| crystal | symmetry | case | theory | remark | maximum PF/τ at room temperature [×10¹⁰ W/(m K² s)] | maximum PF/τ at 600 K [×10¹⁰ W/(m K² s)] | maximum PF/τ at 900 K [×10¹⁰ W/(m K² s)] |
|---|---|---|---|---|---|---|---|
| LaYO3 (lanthanum yttriate) | Ibca, No. 73 | holes in the valence band | r2SCAN + spin-orbit coupling | The holes are so heavy that they may hop rather than move in bands, which the calculation assumes | 6.8 | 9.0 | 10 |
| BS3Tl | P21/c, No. 14 | holes in the valence band | r2SCAN + spin-orbit coupling | - | 5.6 | 13 | 18 |